Simulation summary

[harmonic transition-state theory on RPBE//rev-vdW-DF2] breakdown of CH3NC(C)O already adsorbed on ruthenium (10-11) into CH3NCO* and adsorbed C: log10 of the forward rate coefficient in s⁻¹ at 200 °C = 6.4, log10 of the forward rate coefficient in s⁻¹ at 300 °C = 7.6, log10 of the forward rate coefficient in s⁻¹ at 400 °C = 8.4, log₁₀(k_−1/s⁻¹), reverse step, per site with θ = 1 for each reacting adsorbate, T = 300 °C = 1.9
[harmonic transition-state theory on optB88-vdW//rev-vdW-DF2] Mo(110) surface reaction cyclo[CH2CH2CHCHCH]* → HCp* + H* (HCp = cyclopentadiene) (remark: the same calculation in rev-vdW-DF2 missed its lab check on barriers): log10 of the forward rate coefficient in s⁻¹ at 200 °C = 11.5, log10 of the forward rate coefficient in s⁻¹ at 300 °C = 11.7, log10 of the forward rate coefficient in s⁻¹ at 400 °C = 11.8, log₁₀(k_−1/s⁻¹), reverse step, per site with θ = 1 for each reacting adsorbate, T = 300 °C = 6.2